When Zr–O bond cleavage in ZrF3-OZr(OH)3 (a cluster model of ZrO2) by HF together with H3O⁺ in aqueous solution (3 further explicit waters, etchant at 1 mol/L, its parts already together, an alternative to the lowest path found, a path on which the metal first binds the new group) is calculated with LC-ωPBE-D3(BJ)/SMD//B3LYP-D4 (remark: this method missed its lab check; the metal has fewer neighbors than in many solids, so may react far more easily than its film; the metal may hold too few waters; ωB97M-V's barriers on metals are below measured ones; forms with a further bridge, which can be much lower, were left out), the ΔG‡ at 25 °C (maximum rise in G from the reactants or any prior minimum) is 58.0 kJ/mol.

When a Hf atom (in C13H17Hf; bonded to 11 C, and to O of the surface) of the adsorbed product of the step O-H* + Hf(MeCp)2Me(OMe) → O-Hf(MeCp)2Me* + MeOH on (101)-oriented α-cristobalite SiO2 with a single-silanol surface concentration of 4.9 × 10¹⁴ cm⁻² (coverage 0.61 per nm²) is calculated with PBEsol ΔSCF on r2SCAN+rVV10 geometries (remark: its lab check passed, but had no case like this; its calibration, in a metal, may not carry over; the product may have lower forms; less sure for a transition metal in a compound), the Hf 4f7/2 core-level binding energy (CLBE, from the surface's pre-adsorption vacuum level, aligned to one measured peak) is 21.08 eV.

We ran transition-state theory on optB88-vdW//r2SCAN+rVV10 on the reaction SiMe3(OMe) → SiMe3* + OMe* (SiMe3(OMe) = methoxytrimethylsilane) on TiN(100) (clean surface) (1.16 nm² cell, gas at 10 Pa) (remark: r2SCAN+rVV10 missed its lab check on sticking probabilities; a higher saddle may lie on the way; no saddle was found; the path is probably at a poor site) and found that its log10 of forward reaction events per site per second at 250 °C, disregarding the reverse reaction is 4.0.

We ran r2SCAN with HSE06 band edges on Cr on B's site in cubic BAs in F-43m (remark: unreliable, as a larger cell changes the relaxation energy greatly; this method missed its lab check on levels) and found that its reorganization energy for electron capture by the q = +1 defect is 0.21 eV and its avg. phonon energy (e⁻ capture at q = +1) is 36 meV.

When the reaction Mo(N(CH3)2)N* + H* → MoN* + HN(CH3)2* on Mo/N-terminated β-Mo2N(001) is calculated with harmonic transition-state theory on r2SCAN+rVV10//rev-vdW-DF2 (remark: the same calculation in rev-vdW-DF2 missed its lab check on barriers; the saddle is only one stage's, and another may be higher; DFT didn't follow the whole path), the log10 of the site-normalized forward rate constant in s⁻¹ at unit coverages, 200 °C is -6.6, the log10 of the site-normalized forward rate constant in s⁻¹ at unit coverages, 300 °C is -3.3, the log10 of the site-normalized forward rate constant in s⁻¹ at unit coverages, 400 °C is -0.9 and the log₁₀(k_−1/s⁻¹), reverse step, per site with θ = 1 for each reacting adsorbate, T = 300 °C is 6.5.

When InGaZnO4 (R3m) with W on 25% of the Ga sites (3.1×10²¹ cm⁻³) (crystal with Ga and Zn in separate layers, periodic array of neutral dopants, at the undoped r2SCAN lattice, site symmetry m, no spin-orbit coupling) is calculated with r2SCAN (remark: not checked against measurements; another form is close in energy, and other methods may prefer it; its carriers are neither clearly free nor bound), the M_tot per dopant is 2.6 μ_B, the site-projected magnetic moment of W is 1.80 μ_B and the local magnetic moment on the neighbors of W is 0.17 μ_B.

When an O atom (bonded to 2 Ga and 2 Zn at 1.88 to 2.35 Å) in low-density a-InGaZnO4 model with ρ = 4.75 g·cm⁻³ (defect-free, quenched sample 8) is calculated with r2SCAN (remark: such values missed their lab check; a learned potential made the glass; the sign means little, as η is near 1), the ¹⁷O QCC (C_Q) is 3.51 MHz and the electric-field-gradient (EFG) asymmetry η is 0.92.

We ran ωB97M-V//r2SCAN+rVV10 on the reaction OH* + BuPO3H2 → O2P(OH)Bu* + H2O (BuPO3H2 = butylphosphonic acid) on amorphous Al2O3 with 7.2 OH per nm² (1.11 nm² cell) (remark: not checked against measurements; one patch of a glass that a learned potential made; the path is probably at a poor site; the slab has a lower form) and found that its energy of the separated products relative to the separated reactants, with surface annealing is -1.27 eV.

When the reaction O(surface) + 2 HF(g) → 2 F(surface) + H2O(g) on structurally rearranged fluorine-bearing amorphous HfO2 with 3.3 oxygen atoms per square nanometer each replaced by 2 F (1.20 nm² cell) is calculated with rev-vdW-DF2//r2SCAN+rVV10 (remark: not checked against measurements; a rebuilt layer, which a real surface needn't reach; one patch of a glass that a learned potential made; the slab may be too thin), the integral reaction energy at this coverage, averaged from zero coverage is -1.46 eV and the interval-averaged reaction energy (coverage from 2.5/nm² to the current coverage) is -1.40 eV.

When a single manganese atom substituted into the copper lattice 1.2 Å beneath the (110) face is calculated with RPBE on rescaled rev-vdW-DF2 geometries (remark: the same calculation in rev-vdW-DF2 missed its lab check on pure metals), the E_sub (vs. free Mn atom and solid Cu) is -2.95 eV and the energy change on moving the impurity to this site from an equivalent site 3.7 Å below the surface is -0.04 eV.

We ran B2GP-PLYP-D3(BJ)//ωB97X-D3(BJ) on the gas-phase dissociation SiCl3(dmp) → SiCl2(dmp) + Cl (dmp: 3-dimethylaminopropyl) (remark: not checked against measurements) and found that its D_0 is 4.44 eV.

We ran r2SCAN on interstitial B at the (131) twin boundary in C54 TiSi2 (2.74 solute atoms per nm², with a the shortest axis and c the longest) and found that its nearest-neighbor B-Si distance (shortest) is 1.91 Å, its nearest-neighbor B-Ti distance (shortest) is 2.27 Å, its q_Bader(B solute) is -2.45 e and its solute-induced expansion normal to the boundary (relative to the clean boundary) is 0.22 Å.

When the gas-phase reaction [GaH2(OMe)]2 → 2 GaH2(OMe) is calculated with PBE0-D3(BJ) (remark: not checked against measurements), the dissociation enthalpy at 298 K is 181.4 kJ/mol and the reaction entropy change at 298 K, 1 bar is 186 J/(mol K).

We ran rev-vdW-DF2 on Si(CH3)3(OC(CF3)(CHC(CF3)(O))) adsorbed on Ru(0001) (remark: this method missed its lab check on binding energies) and found that its adsorption free energy in the harmonic approximation at 200 °C and 10 Pa is -1.20 eV, its adsorption free energy in the harmonic approximation at 300 °C and 10 Pa is -0.86 eV and its adsorption free energy in the harmonic approximation at 400 °C and 10 Pa is -0.52 eV.

When the initial uptake of bis(ethylcyclopentadienyl)ruthenium after the inhibitor bis(dimethylamino)dimethylsilane (100 Pa; a layer with a one-molecule gap in each cell wherever it stays, which leaves SiOCH with none) on uncovered Mo(110) compared with a SiOCH surrogate, methylated amorphous SiO2 carrying 2.8 Si-bound CH3 and 1.4 OH per nm² (precursor at 10 Pa) is calculated with transition-state theory on r2SCAN+rVV10 (no better than guessing on published processes) (remark: this method missed its lab check on sticking probabilities; first steps on ideal surfaces, not a film's selectivity; one patch of a glass that a learned potential made; the slab may have a lower form; this approach missed its lab check on selectivity; uptake on Mo(110) may be too high; uptake on SiOCH may be too high), the log10 of the uptake rate ratio of Mo(110) to SiOCH at 250 °C is 18.6 and the log10 of the uptake rate ratio of Mo(110) to SiOCH at 350 °C is 15.6.

When the reaction cyclo[C(CH2CH3)(Si)CHCHCHCH]* → (EtCp)* + Si* on Si-terminated IrSi(011) (axes b < a < c) is calculated with optB88-vdW//rev-vdW-DF2 (remark: the same calculation in rev-vdW-DF2 missed its lab check), the ETS − EIS, with the adsorbed reactant as initial state is 0.61 eV.

We ran transition-state theory on rev-vdW-DF2//r2SCAN+rVV10 on the reaction HfCp(NMe2)3 → C11H22HfN3* + H* (by C-H scission; HfCp(NMe2)3 = (cyclopentadienyl)tris(dimethylamido)hafnium) at a full inhibitor layer of trimethylamine (bound by NMe3 → C3H8N* + ½ H2; 3.4 per nm²) on bare W(110) (1.48 nm² cell, gas at 10 Pa) (remark: not checked against measurements; a product has no bond to the surface, and might desorb; assumes that the H is carried off; the inhibitors move aside, over an unknown barrier; with estimated vibrations) and found that its log10 of the site-normalised net rate (s⁻¹) at 150 °C, parallel reactions not considered is -18.8, its log10 of the site-normalised net rate (s⁻¹) at 250 °C, parallel reactions not considered is -16.6 and its log10 of the site-normalised net rate (s⁻¹) at 350 °C, parallel reactions not considered is -15.0.

When TS2 for Si–O bond cleavage in Si(OH)3-OSiH3 (SiO2 cluster model) by aqueous H2PO4⁻ (3 further explicit waters, etchant at 1 mol/L, associative path; at this point: H transfer) is calculated with ωB97M-V/SMD//B3LYP-D4, the Wiberg index of the scissile Si–O bond to the leaving group is 0.39, the intrinsic atomic orbital (IAO) charge on the Si center is 1.87 e and the q_IAO(leaving O) is -0.89 e.

When B at the Σ5 (210)[001] symmetric tilt grain boundary in fcc Ir (1.21 solute atoms per nm²) is calculated with r2SCAN (remark: this method missed its lab check), the energy change on moving the solute from its most stable bulk Ir site to the most stable segregation site (negative if bound) is -1.85 eV.

We ran RPBE//rev-vdW-DF2 on C–H bond cleavage in chemisorbed CH, leaving C and H adatoms on Co(0001) and found that its ETS − EIS, with the adsorbed reactant as initial state is 1.20 eV.

When the band of the O-H stretch of hydrogen-bonded OH bonded to three La (one mode per cell) on hydroxylated hexagonal La2O3(0001), with 10.0 OH per nm² (1.2 nm² cell) is calculated with PBEsol (remark: not checked against measurements; one of several forms of this termination), the surface-normal component of the infrared intensity per cell is 14 km/mol.

When a shorted metal-ferroelectric-metal structure of Pca2_1 Hf0.5Zr0.5O2(001) with W(110) as top and bottom electrodes (8 cation planes thick, ordered alloy, bcc W strained to fit the film, abrupt single-domain model, polarization counted from cubic fluorite, with 1/2 O added for each outermost cation at its top interface, polarized toward the top interface, planes counted from the interface that the polarization points away from) is calculated with r2SCAN+rVV10 (remark: not checked against measurements), the out-of-plane polar shift between the cation and anion sublattices at cation layer 2 is 0.27 Å, the out-of-plane polar shift between the cation and anion sublattices at cation layer 3 is 0.28 Å, the out-of-plane polar shift between the cation and anion sublattices at cation layer 4 is 0.29 Å, the out-of-plane polar shift between the cation and anion sublattices at cation layer 5 is 0.29 Å, the out-of-plane polar shift between the cation and anion sublattices at cation layer 6 is 0.29 Å and the out-of-plane polar shift between the cation and anion sublattices at cation layer 7 is 0.29 Å.

We ran r2SCAN+rVV10 on the band of the skeletal bend at N bonded to two C and Hf (mixed with the torsion of CH3 bonded to C; skeletal bend at Hf bonded to Ge and three N; the 3rd highest in wavenumber of 3 such; one mode per cell) at the reacting site after the step Ge-H* + Hf(NEtMe)4 → Ge-Hf(NEtMe)3* + HNEtMe on H/Ge(100)-(2×1) at 1 ML coverage (one H on each dimerized Ge) (1.3 nm² cell) (remark: not checked against measurements; this method's intensities are noisy on Si and Ge, and weak ones by twofold or more; the product may have lower forms) and found that its surface-normal component of the infrared intensity per cell is 1.6 km/mol.

When amorphous indium gallium zinc oxide (In:Ga:Zn = 1:4:1 in atomic ratio) with interstitial hydrogen (charge +1, as a hydroxyl whose O is bonded to Ga at 1.83 Å, Zn at 2.01 Å, with the next O 1.56 Å from H) is calculated with r2SCAN (remark: a learned potential made the glass; this method's wavenumbers just missed their lab check), the harmonic ν(O-H) is 2839 cm⁻¹, the O–H bond distance is 1.008 Å and the Bader charge on H is 0.63 e.

We ran HSE06 on r2SCAN geometries on an In atom (bonded to 4 O; 3.56 Å from the defect) at interstitial H (charge +1; as a hydroxyl; nearest metals Ga at 2.4 Å, Zn at 2.5 Å, Ga at 3.2 Å, In at 3.3 Å and In at 3.6 Å) in amorphous In-Ga-Zn oxide (In:Ga:Zn = 1:1:2) (remark: such values missed their lab check, which had only other elements; a learned potential made the glass) and found that its indium-115 quadrupolar coupling C_Q is 147 MHz.

When gaseous TaClBr (name: bromochlorotantalum) is calculated with ωB97X-D3(BJ) (remark: a ground state's spin is unsure), the Ta–Cl distance is 2.293 Å, the Ta–Br distance is 2.438 Å and the Br-Ta-Cl bond angle is 179 deg.

We ran r2SCAN+rVV10 on a substrate-free Hf0.5Zr0.5O2 film 5 cation layers thick, cut parallel to the (-111) plane of the monoclinic P21/c crystal (Hf and Zr in alternate planes, at -3% biaxial strain, bare) (remark: not checked against measurements) and found that its average M–O_2c bond length at the higher-vacuum-level surface is 1.96 Å, its mean atoms-in-molecules (AIM) charge per O atom bonded to 2 cations at the face whose vacuum level lies higher is -1.21 e, its average M–O_3c bond length at the higher-vacuum-level surface is 2.11 Å, its mean atoms-in-molecules (AIM) charge per O atom bonded to 3 cations at the face whose vacuum level lies higher is -1.32 e, its average M–O_4c bond length at the higher-vacuum-level surface is 2.16 Å and its mean atoms-in-molecules (AIM) charge per O atom bonded to 4 cations at the face whose vacuum level lies higher is -1.35 e.

When a free-standing (110) slab of tetragonal (P42/nmc) ZrO2 with 6 cation layers (indexed on a 3.6 × 3.6 × 5.2 Å cell, with 2 H2O taken up on each face per 26 Å² cell) is calculated with r2SCAN+rVV10 (remark: not checked against measurements), the average bond length in cation layer 1 from the surface (averaged over both surfaces) is 2.200 Å, the average bond length in cation layer 2 from the surface (averaged over both surfaces) is 2.137 Å and the average bond length in cation layer 3 from the surface (averaged over both surfaces) is 2.161 Å.

We ran HSE06 on monoclinic (P21/c) Hf0.5Zr0.5O2 with Ge on 3.12% of the cation sites (stress-free, one quasi-random Zr16Hf15GeO64 cell) (remark: not checked against measurements) and found that its average high-frequency dielectric constant ε∞ is 4.38.

We ran r2SCAN+rVV10//rev-vdW-DF2 on Rh(EtCp)(cod) adsorbed on Rh(111) (cod: 1,5-cyclooctadiene) (remark: the same calculation in rev-vdW-DF2 missed its lab check on binding energies; the slab's lower magnetic state isn't used) and found that its adsorption free energy in the harmonic approximation at 200 °C and 10 Pa is -0.63 eV, its adsorption free energy in the harmonic approximation at 300 °C and 10 Pa is -0.35 eV and its adsorption free energy in the harmonic approximation at 400 °C and 10 Pa is -0.08 eV.

We ran r2SCAN+rVV10 on Ti-doped polar orthorhombic Hf0.5Zr0.5O2 (Pca2₁) with Ti on 6.25% of cation sites ((001) film at -2% biaxial strain, one quasi-random Hf15Zr15Ti2O64 cell) and found that its Ti effective coordination number is 6.3, its average bond distance of Ti to its bonded neighbors is 2.019 Å, its Hf effective coordination number is 6.8, its average bond distance of Hf to its bonded neighbors is 2.115 Å, its Zr effective coordination number is 6.8 and its average bond distance of Zr to its bonded neighbors is 2.127 Å.

We ran HSE06 on r2SCAN geometries on a Zn atom (bonded to 4 O and 1 H; to 4 O without the defect; 1.86 Å from the defect) at interstitial H (charge -1; as H on metal; nearest metals Zn at 1.6 Å, Zn at 1.9 Å, Zn at 2.8 Å, Zn at 3.0 Å and In at 3.1 Å) in amorphous In-Ga-Zn oxide (In:Ga:Zn = 2:1:3) (remark: such values missed their lab check; a learned potential made the glass; the structure isn't a minimum in HSE06; usually not the lowest form at this charge) and found that its ⁶⁷Zn NQCC (C_Q) is -18.5 MHz.